First-principles data

LuLiCl2 (P63/mmc), without spin polarization; r²SCAN; atomic volume 19 A^3/atom
BeRbPS4 (I-4); r2SCAN+rVV10; volumetric mass density 2.53 g cm⁻³; decomposition energy ΔEd (compound minus competing phases) -1 meV/atom; cohesive energy (E_coh) 3.88 eV atom⁻¹
Lu4As2Te3 (Immm); HSE; theoretical E_gap 0.3 eV
NaN2H5 (Cm); r²SCAN; E_f -0.4 eV atom⁻¹